First-principles data

Compound & Space group & System & Functional & Remark & Defect formation energy of the +1 charge state for E$_F$ at the valence band edge [eV] & Defect formation energy of the 0 charge state for E$_F$ at the valence band edge [eV] \\
\hline
RuGa$_3$ & P4$_2$/mnm, No. 136 & Ga-site C, Wyckoff 4c, x = 0, y = 0.5, z = 0, in the chemical potential limit that most favors the defect & r²SCAN with HSE06 band edges & further charges may be stable & 2.65 & 3.45 \\